LiAgGa2Te4 (I-4) | r²SCAN | average volume per atom: 30.4 Å3/atom
V3GeC2 (P63/mmc), (10-10) surface | r²SCAN | surface formation energy: 1.73 J m⁻²
(210)-oriented ordered Hg$_{0.25}$Zn$_{0.75}$Se surface (Pmn2$_{1}$, no. 31) | r²SCAN+rVV10 | surface formation energy: 0.43 J m⁻²
Ba$_{2}$ZnTeO$_{6}$ (R$\bar{3}$m, no. 166) | r²SCAN | average volume per atom: 14.1 Å3/atom
Mg$_{2}$Zn$_{3}$SeS$_{4}$ (I$\bar{4}$m2, no. 119) | HSE | calculated E$_{g}$ (direct): 3.47 eV | D$_{calc}$: 3.46 g cm⁻³ | E$_{hull}$ (compound itself excluded from the hull): 37 meV atom⁻¹
Ti$_{6}$Ni$_{7}$ (I4/mmm, no. 139) | r²SCAN | bulk elastic modulus: 172 GPa
AgCuCdSiTe$_{4}$ (I$\bar{4}$, no. 82) | strained cells' levels (r²SCAN, without spin-orbit coupling) | electron deformation potential: 5.3 eV
(061)-oriented Zr$_{5}$Cu$_{6}$ surface (Cmmm, no. 65) | r²SCAN | surface formation energy: 1.73 J m⁻²
Zr$_{3}$Se$_{4}$ (Cmmm, no. 65) | G0W0@r²SCAN | excited-electron lifetime at 2 eV from one-shot GW: 2.6 fs | electron IMFP at 2 eV (G0W0): 0.8 nm | electron IMFP at 5 eV (G0W0): 0.8 nm | hot-hole lifetime at 2 eV (G0W0): 4.2 fs | hole λ$_{inel}$ (2 eV, G₀W₀): 2.34 nm
KNdZnTe$_{3}$ (Cmcm, no. 63) | r²SCAN+rVV10 | average volume per atom: 33.8 Å3/atom
CaZrN$_{2}$ (R$\bar{3}$m, no. 166) | HSE | calculated E$_{g}$ (direct): 2.13 eV | calculated electronic band gap E$_{g}$ with SOC included: 1.38 eV
1T-MnO$_{2}$ (P$\bar{3}$m1, no. 164) | r²SCAN+U | D$_{calc}$: 4.33 g cm⁻³ | E$_{hull}$ (compound itself excluded from the hull): 54 meV atom⁻¹; vs experiment: MnO2 (pyrolusite, P42/mnm): density 5.234 g/cm³ (X-ray)